We ran PBEsol on TiGeO4 (P63mc) and found that its ε_∞ (isotropic average) is 2.642.
When Sr6AlGaN6 (P-6) is calculated with PBE (remark: doubtful), the ε_∞ (isotropic average) is 6.809 and the directionally averaged long-wavelength refractive index is 2.609.
When Ce2SnSiO8 (I-4m2) is calculated with PBE, the ε_∞ (isotropic average) is 6.300.
We ran PBEsol on MgSn2Br6 (P-31m) and found that its ε_∞ (isotropic average) is 5.513 and its directionally averaged long-wavelength refractive index is 2.348.
When hafnium zirconate (HfZrO4) (P-4m2) is calculated with PBE, the ε_∞ (isotropic average) is 5.256, the directionally averaged long-wavelength refractive index is 2.293 and the optical anisotropy Δn (n_e − n_o) is -0.138.
When MgSn2PbO4 (I4mm) is calculated with PBE+D3(BJ), the ε_∞ (isotropic average) is 6.272 and the directionally averaged long-wavelength refractive index is 2.505.
When Zn4HfSnO8 (F-43m) is calculated with PBEsol (remark: doubtful), the ε_∞ (isotropic average) is 5.067 and the directionally averaged long-wavelength refractive index is 2.251.
We ran PBE on LiKF2 (I-42d) and found that its ε_∞ (isotropic average) is 1.954, its directionally averaged long-wavelength refractive index is 1.398 and its optical anisotropy Δn (n_e − n_o) is -0.007.
We ran PBE on NaLi3F4 (Pm-3m) and found that its ε_∞ (isotropic average) is 1.983, its directionally averaged long-wavelength refractive index is 1.408 and its optical anisotropy Δn (n_e − n_o) is 0.000.
When gamma-trisilicon tetranitride is calculated with PBE, the ε_∞ (isotropic average) is 5.294. Experimentally, Si3N4 (amorphous) has an electronic permittivity of 3.8.
When LaYCl6 (P-6) is calculated with PBEsol, the ε_∞ (isotropic average) is 3.969, the directionally averaged long-wavelength refractive index is 1.992 and the optical anisotropy Δn (n_e − n_o) is 0.090.
When BaSrHfTiO6 (I-4) is calculated with PBEsol, the ε_∞ (isotropic average) is 5.402, the directionally averaged long-wavelength refractive index is 2.324 and the optical anisotropy Δn (n_e − n_o) is 0.006.